Simulation summary

Al2AsSb (R3m) by DFT (PBEsol) -> elastic tensor component C13 33.08 GPa, elastic tensor component C33 120.0 GPa, elastic tensor component C44 28.99 GPa, Voigt-Reuss-Hill Poisson ratio ν_VRH 0.271, empirical Vickers hardness estimate 4.965 GPa, longitudinal sound velocity vl (polycrystalline) 5.117 km s⁻¹
Pt3Ti3Ge2Si (P3m1, No. 156) by DFT (PBE) -> elastic tensor component C13 101.2 GPa, elastic tensor component C33 266.3 GPa, elastic tensor component C44 54.64 GPa
TaNbCP (P-6m2) by DFT (PBE) -> elastic tensor component C13 58.11 GPa, elastic tensor component C33 502.4 GPa, elastic tensor component C44 61.66 GPa, Voigt-Reuss-Hill Poisson ratio ν_VRH 0.382
ZnMgSe2 (P63mc, No. 186) by AM05 -> elastic tensor component C13 33.63 GPa, elastic tensor component C33 88.02 GPa, elastic tensor component C44 16.36 GPa, Voigt-Reuss-Hill Poisson ratio ν_VRH 0.332, longitudinal sound velocity vl (polycrystalline) 4.311 km s⁻¹, polycrystalline shear wave velocity 2.160 km s⁻¹
Fe2CoNi (P4/mmm) by DFT (PBEsol) -> elastic tensor component C13 178.4 GPa, elastic tensor component C33 259.1 GPa, elastic tensor component C44 141.2 GPa, largest local magnetic moment (spin contribution) 2.465 μ_B
Cd5SeTe4 (R3m, No. 160) by DFT (PBEsol) -> elastic tensor component C13 30.12 GPa, elastic tensor component C33 71.46 GPa, elastic tensor component C44 12.71 GPa, Voigt-Reuss-Hill Poisson ratio ν_VRH 0.349, longitudinal sound velocity vl (polycrystalline) 3.288 km s⁻¹, polycrystalline shear wave velocity 1.582 km s⁻¹
AlNiRuTa (P4mm, No. 99) by DFT (PBEsol) -> elastic tensor component C13 200.5 GPa, elastic tensor component C33 253.0 GPa, elastic tensor component C44 91.21 GPa, Voigt-Reuss-Hill Poisson ratio ν_VRH 0.363, longitudinal sound velocity vl (polycrystalline) 5.162 km s⁻¹, polycrystalline shear wave velocity 2.396 km s⁻¹
Zn2Mg3O5 (R-3m, No. 166) by DFT (PBEsol) -> elastic tensor component C13 91.34 GPa, elastic tensor component C33 326.5 GPa, elastic tensor component C44 80.73 GPa
InSrAs (P3m1, No. 156) by DFT (PBEsol) -> elastic tensor component C13 28.04 GPa, elastic tensor component C33 49.50 GPa, elastic tensor component C44 28.47 GPa
Hf2N2S (P63/mmc, No. 194) by DFT (PBEsol) -> elastic tensor component C13 107.9 GPa, elastic tensor component C33 284.8 GPa, elastic tensor component C44 87.30 GPa, Voigt-Reuss-Hill Poisson ratio ν_VRH 0.309, longitudinal sound velocity vl (polycrystalline) 5.397 km s⁻¹, polycrystalline shear wave velocity 2.835 km s⁻¹
AlInMgO4 (R3m, No. 160) by DFT (PBEsol) -> elastic tensor component C13 115.3 GPa, elastic tensor component C33 268.0 GPa, elastic tensor component C44 69.85 GPa, Voigt-Reuss-Hill Poisson ratio ν_VRH 0.322, longitudinal sound velocity vl (polycrystalline) 7.262 km s⁻¹, polycrystalline shear wave velocity 3.717 km s⁻¹
GaInS2 (P3m1, No. 156) by PBE+D3(BJ) -> elastic tensor component C13 12.08 GPa, elastic tensor component C33 38.46 GPa, elastic tensor component C44 11.12 GPa
KNaI2 (R-3m) by DFT (PBEsol) -> elastic tensor component C13 11.43 GPa, elastic tensor component C33 22.62 GPa, elastic tensor component C44 10.84 GPa, Voigt-Reuss-Hill Poisson ratio ν_VRH 0.284, longitudinal sound velocity vl (polycrystalline) 2.646 km s⁻¹, polycrystalline shear wave velocity 1.453 km s⁻¹
ZnSiN2 (P3m1, No. 156) by DFT (PBEsol) -> elastic tensor component C13 92.90 GPa, elastic tensor component C33 405.2 GPa, elastic tensor component C44 73.76 GPa
Zn2MgS2Se (P3m1, No. 156) by DFT (PBEsol) -> elastic tensor component C13 41.70 GPa, elastic tensor component C33 117.4 GPa, elastic tensor component C44 18.59 GPa
MgSrSe2 (P4/mmm, No. 123) by DFT (PBEsol) -> elastic tensor component C13 20.24 GPa, elastic tensor component C33 115.5 GPa, elastic tensor component C44 24.00 GPa, Voigt-Reuss-Hill Poisson ratio ν_VRH 0.243, longitudinal sound velocity vl (polycrystalline) 4.660 km s⁻¹, polycrystalline shear wave velocity 2.716 km s⁻¹
SnGe4Te5 (R3m, No. 160) by DFT-LDA -> elastic tensor component C13 27.07 GPa, elastic tensor component C33 55.44 GPa, elastic tensor component C44 40.17 GPa, Voigt-Reuss-Hill Poisson ratio ν_VRH 0.209
Cu2LiNaSe2 (P4mm, No. 99) by DFT (PBEsol) -> elastic tensor component C13 27.46 GPa, elastic tensor component C33 36.57 GPa, elastic tensor component C44 17.34 GPa, Voigt-Reuss-Hill Poisson ratio ν_VRH 0.287
CoIrMn2Ge2 (P-6m2, No. 187) by DFT (PBEsol) -> elastic tensor component C13 76.72 GPa, elastic tensor component C33 270.1 GPa, elastic tensor component C44 29.18 GPa, largest local magnetic moment (spin contribution) 2.637 μ_B
AlIn2P2As (P3m1, No. 156) by DFT (PBEsol) -> elastic tensor component C13 39.17 GPa, elastic tensor component C33 132.2 GPa, elastic tensor component C44 29.89 GPa, Voigt-Reuss-Hill Poisson ratio ν_VRH 0.288, empirical Vickers hardness estimate 5.141 GPa, longitudinal sound velocity vl (polycrystalline) 5.068 km s⁻¹
Ni2SSe (P-6m2, No. 187) by DFT (PBEsol) -> elastic tensor component C13 112.7 GPa, elastic tensor component C33 212.7 GPa, elastic tensor component C44 6.75 GPa
TaScO4 (I41md, No. 109) by DFT (PBEsol) -> elastic tensor component C13 144.0 GPa, elastic tensor component C33 438.6 GPa, elastic tensor component C44 96.29 GPa
AlBi2ScO6 (R3, No. 146) by DFT (PBE) -> elastic tensor component C13 51.45 GPa, elastic tensor component C33 155.3 GPa, elastic tensor component C44 59.29 GPa
AgSrSeF (P4/nmm, No. 129) by DFT (PBE) -> elastic tensor component C13 38.73 GPa, elastic tensor component C33 65.04 GPa, elastic tensor component C44 27.17 GPa, Voigt-Reuss-Hill Poisson ratio ν_VRH 0.294